r2SCAN+rVV10 gives the 119Sn Mössbauer spectrum of In$_{2}$SnBr$_{6}$ (space group R3) a tin isomer shift referenced to SnO$_{2}$ or CaSnO$_{3}$ of 3.93 mm/s, a Sn quadrupole splitting of 0.67 mm/s, an electric field gradient V$_{zz}$ at Sn of -8.10 ×10²¹ V/m² and an electric field gradient asymmetry η at the tin nucleus of 0.00.